First-principles data

## Ga vacancy near the Al₂O₃/In₀.₅Ga₀.₅As(001) (As-terminated) interface, 2.4 Å into the In₀.₅Ga₀.₅As from interface 1, the upper As-terminated (001) face of In₀.₅Ga₀.₅As against Al₂O₃, site bonded to 4 As
hybrid DFT (HSE06) results
remark: one site in one model; one charge is only metastable; includes a wider rearrangement of the stack; not converged with the cell's size; a lower state of another sort isn't counted; this method missed its lab check; includes rebonding
ET,vert(0→-1) − EV(In₀.₅Ga₀.₅As): 0.51 eV
Franck-Condon relaxation energy in charge state -1 after the vertical transition from 0: 1.17 eV
ΔQ between the relaxed geometries of charge states 0 and -1: 32.5 amu^½ Å

## In_P defect close to the pseudomorphic In₀.₅Ga₀.₅As-on-InP(001) interface, 5.2 Å deep in InP, measured from interface 1, 4-fold coordinated by In
hybrid DFT (HSE06) results
remark: one site in one model; this method missed its lab check
ET,vert(0→-1) − EV(In₀.₅Ga₀.₅As): 0.69 eV
Franck-Condon relaxation energy in charge state -1 after the vertical transition from 0: 0.22 eV
ET,vert(-1→0) − EV(In₀.₅Ga₀.₅As): 0.26 eV
Franck-Condon relaxation energy in charge state 0 after the vertical transition from -1: 0.21 eV
ΔQ between the relaxed geometries of charge states 0 and -1: 3.6 amu^½ Å